Computed values

[HSE06 + SOC] Al0.1875Ga0.8125N/In0.125Al0.75Ga0.125N on Al0.1875Ga0.8125N(0001) (remark: this method failed a lab check: barrier for holes): hole barrier from the first layer into the second = 0.221 eV
[a dielectric-dependent hybrid + SOC] interface of BaZr0.25Sn0.75O3 with SrZrO3 grown on SrZrO3(001): hole barrier from the first layer into the second = -0.0303 eV, calculated first layer's gap = 4.80 eV, calculated second layer's gap = 5.93 eV